compound	system	functional	remark	IR band intensity per simulation cell (electric field along the surface normal) [km/mol]
clean Si(111)-2×2 with adatoms	band of the umbrella of SnH3 bonded to Si (one mode per cell) at the reacting site after the step SnH4(g) → SnH3* + H* (at an adatom and the nearest rest atom (bare Si and bare Si)), 1.5 nm² surface cell	r2SCAN+rVV10	not checked against measurements; this method's intensities are noisy on Si and Ge, and weak ones by twofold or more; the product may have lower forms	100
amorphous SiO₂ surface carrying 4.1 × 10¹⁴ OH/cm²	band of the torsion of OH bonded to Si (one mode per cell) at the reacting site after the step O-H* + O-Hf(C5H5)(NMe2)2* → (O)2Hf(C5H5)(NMe2)* + HNMe2 (earlier: HfCp(NMe2)3 binds at O-H and loses NMe2 as HNMe2), 1.5 nm² surface cell	DFT-PBEsol	not checked against measurements; one small patch, and a learned potential made the glass; the product may have lower forms	6.2